Computed values

Within optB88-vdW, tetragonal Cu2Al in I4/mmm, no. 139 (keeping the Au2Al lattice) (remark: without LO-TO splitting) is found to have a highest-frequency Γ mode without LO–TO splitting of 142 cm-1.
Within MS-B86bl, Zr2RuVN4 in P3m1 is found to have a DOS within ~0.2 eV of E_F of 0.563 states/eV per atom.
HfIrPtNi in Pmmm was studied in MACE-MPA-0 (machine-learned potential), where its mean atomic volume equals 15.0 Å³ per atom.
rhombohedral BaPdCuGa in R3m, no. 160 was studied in MS1, where its calculated bandgap energy equals 0.00 eV.
Within vdW-DF-cx, CMo2 in P-3m1 is found to have a mean atomic volume of 12.4 Å³ per atom.
Within PET-OMat-S (machine-learned potential), tetragonal SrYAl4 in I-4m2, no. 119 is found to have a formation enthalpy of -0.28 eV per atom.
Sn3TaC in Pm-3m was studied in DFT (PBEsol), where its formation enthalpy equals 1.16 eV per atom.
LaAg5 in F-43m was studied in DFT (r2SCAN), where its electron-phonon resistivity at 300 K equals 39.6 micro-ohm cm.
Within DFT (LDA), γ-InSe in R3m (+1.12% shear strain between [1-100] and [11-20]) (remark: without LO-TO splitting) is found to have a highest-frequency Γ mode without LO–TO splitting of 230 cm-1. Experimentally, unstrained InSe (γ (3R), R3m) has a highest zone-centre phonon of 225 cm⁻¹ (single crystal, A1 nonpolar mode, Raman scattering).
trigonal TaNbSiC3 in P3m1, no. 156 was studied in hybrid DFT (HSE06), where its softest optical mode frequency at q = 0 (negative if unstable) equals 78.71 cm-1.
Within LAK, MoTaSnSe6 in P3m1 is found to have a DOS within ~0.2 eV of E_F of 0.366 states/eV per atom.
cubic BeTe in F-43m, no. 216 (+2.4% biaxial strain parallel to (110)) was studied in GFN1-xTB (tight binding), where its strain energy per atom equals 14.87 meV atom⁻¹ and its average in-plane stress (tensile positive) equals 4.497 GPa.